DFT results

Formula, Functional, Result
"cubic rhodium silicide (100)/rhombohedral rubidium iodate (112̄0) interface, coincidence cell 2", r2SCAN+rVV10, d_min (film–substrate) 1.62 Å; interface dipole 0.377 eV
I4/mcm TiSb2(101) on P63mc CdSe(10-10), r2SCAN+rVV10, d_min (film–substrate) 2.67 Å; interface dipole -0.604 eV
tetragonal barium trisulfide (001)/silica (001) [P4₁2₁2] interface, r2SCAN+rVV10, d_min (film–substrate) 2.12 Å
orthorhombic V₃B₄ (001)/rhombohedral Ba₃As₂O₈ (0001) interface, r2SCAN+rVV10, d_min (film–substrate) 2.22 Å; interface dipole 4.35 eV
P63/mmc Zr(10-11) on P-1 In4Sn3O12(01-1), r2SCAN+rVV10, d_min (film–substrate) 2.00 Å; interface dipole -1.38 eV
cubic ScPt₃ (100)/tetragonal bismuth oxybromide (001) interface, r2SCAN+rVV10, d_min (film–substrate) 2.77 Å; interface dipole 0.108 eV
trigonal dititanium oxide (0001)/rhombohedral yttrium oxyfluoride (0001) interface, r2SCAN+rVV10, d_min (film–substrate) 2.10 Å; interface dipole 2.33 eV
face-centered cubic gold (111)/tetragonal copper aluminum disulfide (101) interface, r2SCAN+rVV10, d_min (film–substrate) 2.43 Å; interface dipole 0.191 eV
tetragonal HfSiS (001)/tetragonal Si₃Ge (110) [diamond structure (100)] interface, r2SCAN+rVV10, d_min (film–substrate) 2.29 Å; interface dipole -0.0292 eV
hexagonal Ti₂AlC (0001)/t-HfO₂ (001) interface, r2SCAN+rVV10, d_min (film–substrate) 2.04 Å; interface dipole 0.781 eV
tetragonal Ti₅Si₄ (001)/tetragonal Ba₂ZrO₄ (001) interface, r2SCAN+rVV10, d_min (film–substrate) 1.91 Å; interface dipole 3.16 eV
"trigonal Co₂AlSi₂ (112̄0)/tetragonal Ga₂AsP (100) [zincblende (110)] interface, coincidence cell 2", r2SCAN+rVV10, d_min (film–substrate) 2.24 Å; interface dipole 0.355 eV
titanium disilicide (001) [Fddd]/hexagonal Ba₄Ta₂O₉ (0001) interface, r2SCAN+rVV10, d_min (film–substrate) 3.38 Å; interface dipole 0.476 eV
Fm-3m Pb(110) on Cmc21 ZrGeTe4(010), r2SCAN+rVV10, d_min (film–substrate) 2.99 Å; interface dipole -0.553 eV
Cmcm TiSi2(010) on R-3m AgScO2(01-12), r2SCAN+rVV10, d_min (film–substrate) 1.85 Å; interface dipole 0.218 eV
"cubic niobium-germanium (110)/cubic sodium sulfide (110) interface, coincidence cell 2", r2SCAN+rVV10, d_min (film–substrate) 2.50 Å; interface dipole 1.57 eV
body-centered cubic potassium (100)/rhombohedral magnesium cyanamide (011̄2) interface, r2SCAN+rVV10, d_min (film–substrate) 2.89 Å; interface dipole 0.217 eV
A15 Nb₃Au (100)/cubic magnesium sulfide (100) interface, r2SCAN+rVV10, d_min (film–substrate) 2.77 Å; interface dipole 1.83 eV
Pmmn CuTe(001) on P41212 SiO2(101), r2SCAN+rVV10, d_min (film–substrate) 2.01 Å; interface dipole -2.77 eV
W5Si3-type pentavanadium trisilicide (100)/tetragonal Ag₂BaGeS₄ (001) interface, r2SCAN+rVV10, d_min (film–substrate) 2.24 Å; interface dipole -0.843 eV
413 MAX phase AlTi₄N₃ (0001)/cubic germanium telluride (100) interface, r2SCAN+rVV10, d_min (film–substrate) 2.64 Å; interface dipole 0.181 eV
trigonal tantalum hemicarbide (011̄1)/monoclinic niobium pentoxide (100) interface, r2SCAN+rVV10, d_min (film–substrate) 1.97 Å; interface dipole -0.939 eV
P4/mmm Sr2Nb5O9(001) on Pnma Nd2S3(101), r2SCAN+rVV10, d_min (film–substrate) 2.51 Å; interface dipole -0.652 eV
cubic FeCo (110)/rhombohedral RbLuS₂ (101̄4) interface, r2SCAN+rVV10, d_min (film–substrate) 2.39 Å; interface dipole 2.37 eV